Computed values

PBEsol run on (101) surface of α-cristobalite SiO2 with 4.9 Q³ silanols/nm², band of the O-H stretch of weakly hydrogen-bonded OH bonded to Si (one mode per cell) at the reacting site after the step O-SiMe3* + AlMe2(OiPr) → O-AlMe(OiPr)* + SiMe4 (earlier: SiMe3(NMe2) binds at O-H and loses NMe2 as HNMe2), 1.6 nm² surface cell (remark: such values missed their lab check in r2SCAN+rVV10; the product may have lower forms) finished: ν̃_harm = 3429 1/cm
r2SCAN+rVV10 run on hydroxylated monoclinic HfO2(-111), with 2.3 terminal OH and 2.3 bridging OH per nm², band of the Si-O stretch of O bonded to Hf and Si (one mode per cell) at the reacting site after the step O-H* + Si(nPr)Cl3 → O-Si(nPr)Cl2* + HCl, 1.3 nm² cell (remark: such values missed their lab check in r2SCAN+rVV10; the product may have lower forms) finished: ν̃_harm = 885 1/cm, harmonic wavenumber ν̃ of the deuterated analogue (D instead of H) = 878 1/cm
rev-vdW-DF2 run on β-Si3N4(0001) functionalized with NH2 at 6.0/nm² and NH at 6.0/nm², band of the bend of NH bonded to two Si (the 3rd highest in wavenumber of 3 such; one mode per cell) at the reacting site after the step N-H* + HfI4 → N-HfI3* + HI, 1.5 nm² surface cell (remark: such values missed their lab check in r2SCAN+rVV10; the product may have lower forms) finished: ν̃_harm = 796 1/cm
r2SCAN+rVV10 run on OH–Si(111) with one OH on every atop site, gain peak (mostly the umbrella of CH3 bonded to Si) in the infrared difference spectrum (after less before, reacting groups only, field normal to the surface, 20 cm-1 line width) of the step O-H* + SiMe3(NMe2) → O-SiMe3* + HNMe2, 1.2 nm² surface cell (remark: an idealized termination; the product may have lower forms) finished: ν̃_harm = 1270 1/cm